First-principles data

[r2SCAN+rVV10] bare β-Ga2O3(010), surface Ga atom (bonded to 3 O, and to C of the adsorbate; 0.1 Å above the adsorbate-free surface's top heavy atom) beside reacted GaMe3 (split into C2H6Ga (on O) and CH3 (on Ga)), coverage 0.73 per nm² (remark: the surface is metastable, as it has a lower form; other products may be lower): shortest bond length Ga-O = 1.87 Å, longest bond length Ga-O = 1.91 Å, bond length Ga-C (to the adsorbate) = 1.95 Å